a-WO3 with 4.1 OH/nm² (W native oxide model), reaction Mo(NMe2)4 → Mo(NMe2)3* + NMe2* (Mo(NMe2)4 = tetrakis(dimethylamido)molybdenum), supercell area of 1.46 nm² by r²SCAN+rVV10 (remark: not checked against measurements; one patch of a glass that a learned potential made) => energy of the adsorbed products relative to the separated reactants -2.12 eV
clean copper (111) surface, reaction [C4H9S]* + AlEt3 → Et* + [C4H9S]AlEt2 (AlEt3 = triethylaluminium) at a full inhibitor layer of butanethiol (bound by BuSH → C4H9S* + ½ H2; 6.1 per nm²), supercell area of 1.48 nm² by rev-vdW-DF2//r²SCAN+rVV10 (remark: not checked against measurements; a surface atom is drawn up, over an unknown barrier) => energy of the adsorbed products relative to the separated reactants 1.20 eV, overall energy change of reaction from isolated reactants to isolated products 1.78 eV
bare (100) face of TiN, reaction RuCpEt(CO)2 → Ru(C5H5)Et(CO)* + CO* (RuCpEt(CO)2 = dicarbonyl(cyclopentadienyl)(ethyl)ruthenium) at a full inhibitor layer of acetic acid (bound by AcOH → C2H3O2* + ½ H2; 5.6 per nm²), supercell area of 1.78 nm² by optB88-vdW//r²SCAN+rVV10 (remark: not checked against measurements; a product has no bond to the surface, and might desorb; its electronic state is in doubt) => energy of the adsorbed products relative to the separated reactants 1.52 eV
chlorinated m-HfO2(-111) (2.3 terminal Cl/nm², 6.9 bridging Cl/nm²), reaction Cl* + HfCp(NMe2)3 → NMe2* + Hf(C5H5)Cl(NMe2)2 (HfCp(NMe2)3 = (cyclopentadienyl)tris(dimethylamido)hafnium), supercell area of 1.31 nm² by optB88-vdW//r²SCAN+rVV10 (remark: not checked against measurements; includes the strain of a crowded layer) => energy of the adsorbed products relative to the separated reactants -0.91 eV, overall energy change of reaction from isolated reactants to isolated products 0.00 eV, energy cost of desorbing the volatile by-product 0.91 eV
AlN(0001), with NH2 on three in four of the top Al atoms and NH3 on the rest, carrying the product of N-H* + RuCp2 → N-Ru(C5H5)* + CpH, reaction Ru(C5H5)* + H2 → RuH* + CpH, 1.00 nm² cell by r²SCAN+rVV10 (remark: not checked against measurements; the polar slab has an unscreened field; the reference surface relaxed to a lower form) => energy of the adsorbed products relative to the separated reactants 0.96 eV
amorphous SiO2 with 4.1 OH per nm², reaction Ru(tmm)(CO)3 → Ru(tmm)(CO)2* + CO (Ru(tmm)(CO)3 = tricarbonyl(trimethylenemethane)ruthenium) at a full inhibitor layer of (dimethylamino)dimethyl(octyl)silane (bound by SiMe2(nOct)(NMe2) + H* → SiC10H23* + C2H7N; 2.8 per nm²), less one molecule per cell,, 1.45 nm² cell by rev-vdW-DF2//r²SCAN+rVV10 (remark: not checked against measurements; one patch of a glass that a learned potential made; the reference layer relaxed to a lower form; the slab has a lower form) => energy of the adsorbed products relative to the separated reactants 1.01 eV
bare (100) face of TiC, reaction Ru(EtCp)2 → C14H17Ru* + H* (by C-H scission; Ru(EtCp)2 = bis(ethylcyclopentadienyl)ruthenium) at a full inhibitor layer of butanethiol (bound by BuSH → C4H9S* + H*; 2.5 per nm²), supercell area of 1.21 nm² by rev-vdW-DF2//r²SCAN+rVV10 (remark: not checked against measurements) => energy of the adsorbed products relative to the separated reactants 0.74 eV
Si0.5Ge0.5(100)-(2×1), with one H on each dimer atom, reaction Si-H* + B2H6 → Si-B2H5* + H2, 1.22 nm² cell by rev-vdW-DF2//r²SCAN+rVV10 (remark: not checked against measurements; one random arrangement of the alloy) => energy of the adsorbed products relative to the separated reactants -0.10 eV, overall energy change of reaction from isolated reactants to isolated products -0.05 eV, energy cost of desorbing the volatile by-product 0.05 eV
clean ruthenium (0001) surface, reaction CCTBA → Co2(CO)5(C6H10)* + CO* (CCTBA = dicobalt hexacarbonyl tert-butylacetylene) at a full inhibitor layer of (dimethylamino)trimethylsilane (bound by SiMe3(NMe2) → SiC5H14N* + ½ H2; 1.9 per nm²), supercell area of 1.57 nm² by optB88-vdW//r²SCAN+rVV10 (remark: not checked against measurements; the inhibitors move aside, over an unknown barrier) => energy of the adsorbed products relative to the separated reactants -3.38 eV
wurtzite-structure (B4) CoO(0001) with 5.7 bridging OH per nm², standing in for the native oxide of cobalt, reaction [C4H9O3P]H* + MoO2Cl2 → [C4H9O3P]MoOCl2(OH)* at a full inhibitor layer of butylphosphonic acid (bound by BuPO3H2 → PC4H10O3* + H*; 2.8 per nm²), supercell area of 1.40 nm² by HSE06-D3(BJ)//r²SCAN+rVV10 (remark: not checked against measurements; a chelated product may be lower; its electronic state is in doubt) => energy of the adsorbed products relative to the separated reactants -0.51 eV
Cl-passivated Si(100)-2×1 with each dimer atom bonded to one Cl, reaction Cl* + Hf(NEtMe)4 → NEtMe* + HfCl(NEtMe)3 (Hf(NEtMe)4 = tetrakis(ethylmethylamido)hafnium), supercell area of 1.18 nm² by rev-vdW-DF2//r²SCAN+rVV10 (remark: not checked against measurements; the gaseous product is hardly bound there) => energy of the adsorbed products relative to the separated reactants 0.35 eV
(0001) facet of hexagonal La2O3 bearing 10.0 hydroxyl (OH) groups per square nanometer, reaction MoO2Cl2 → MoO2Cl* + Cl* at a full inhibitor layer of aniline (bound by aniline + OH* → C6H6N* + H2O; 3.3 per nm²), less one molecule per cell,, supercell area of 1.20 nm² by rev-vdW-DF2//r²SCAN+rVV10 (remark: not checked against measurements; the slab has a lower form; the surface has many forms, and lower ones may exist) => energy of the adsorbed products relative to the separated reactants -1.31 eV
amorphous RuO2 film on Ru(0001) bearing 3.8 OH/nm² (model of the native oxide on Ru), reaction O-H* + hexyne → O-(hexyne·H)* (hexyne = 3-hexyne), supercell area of 1.57 nm² by RPBE//r²SCAN+rVV10 (remark: not checked against measurements; a structure isn't fully relaxed; its electronic state is in doubt; one patch of a glass that a learned potential made; other bonds change too) => energy of the adsorbed products relative to the separated reactants -0.55 eV
bare NiSi(010) slab cut from the Pnma cell with b as its shortest edge, reaction [C4H9S]* + Ru(EtCp)2 → EtCp* + [C4H9S]Ru(EtCp) (Ru(EtCp)2 = bis(ethylcyclopentadienyl)ruthenium) at a full inhibitor layer of butanethiol (bound by BuSH → C4H9S* + H*; 4.4 per nm²), less one molecule per cell,, supercell area of 1.13 nm² by rev-vdW-DF2//r²SCAN+rVV10 (remark: not checked against measurements; the reference layer relaxed to a lower form; the slab has a lower form) => overall energy change of reaction from isolated reactants to isolated products 2.44 eV
clean molybdenum (110) surface, reaction MoO2Cl2 → MoO2Cl2* (between the inhibitors) at a full inhibitor layer of hexanethiol (bound by HexSH → C6H13S* + ½ H2; 5.9 per nm²), supercell area of 1.54 nm² by r²SCAN+rVV10 (remark: not checked against measurements; other bonds change too; the inhibitors move aside, over an unknown barrier) => energy of the adsorbed products relative to the separated reactants -2.88 eV
a-Si3N4 with 4.3 NH2/nm² and 4.3 NH/nm², reaction N-H* + Ir(MeCp)(chd) → N-Ir(chd)* + MeCpH (Ir(MeCp)(chd) = (1,3-cyclohexadiene)(methylcyclopentadienyl)iridium), supercell area of 1.16 nm² by ωB97M-V//r²SCAN+rVV10 (remark: not checked against measurements; includes a surface proton's move; its edge-sharing tetrahedra may be unusually reactive; one patch of a glass that a learned potential made; the slab has a lower form) => energy of the adsorbed products relative to the separated reactants 0.34 eV, overall energy change of reaction from isolated reactants to isolated products 0.99 eV, energy cost of desorbing the volatile by-product 0.65 eV
clean tungsten (110) surface, reaction [C4H9S]* + MoO2Cl2 → Cl* + [C4H9S]MoO2Cl* at a full inhibitor layer of butanethiol (bound by BuSH → C4H9S* + ½ H2; 6.1 per nm²), supercell area of 1.48 nm² by rev-vdW-DF2//r²SCAN+rVV10 (remark: not checked against measurements) => energy of the adsorbed products relative to the separated reactants -0.67 eV, overall energy change of reaction from isolated reactants to isolated products 2.30 eV
OH-terminated a-MoO3 (4.1 OH/nm²) as a model for molybdenum native oxide, reaction O-H* + Ru(EtCp)2 → O-Ru(EtCp)* + EtCpH (Ru(EtCp)2 = bis(ethylcyclopentadienyl)ruthenium) at a full inhibitor layer of bis(dimethylamino)dimethylsilane (bound by SiMe2(NMe2)2 + H* → SiC4H12N* + C2H7N; 2.0 per nm²), supercell area of 1.46 nm² by r²SCAN+rVV10 (remark: not checked against measurements; a spectator ligand has slipped on or left its metal; one patch of a glass that a learned potential made) => energy of the adsorbed products relative to the separated reactants 1.59 eV
amorphous Al2O3 with 7.2 OH per nm², reaction O-H* + Ru(acac)2(CO)2 → O-Ru(acac)(CO)2* + Hacac (Ru(acac)2(CO)2 = bis(acetylacetonato)dicarbonylruthenium), 2.22 nm² cell by optB88-vdW//r²SCAN+rVV10 (remark: not checked against measurements; one patch of a glass that a learned potential made; the slab has a lower form) => energy of the adsorbed products relative to the separated reactants -0.84 eV, overall energy change of reaction from isolated reactants to isolated products 0.81 eV, energy cost of desorbing the volatile by-product 1.65 eV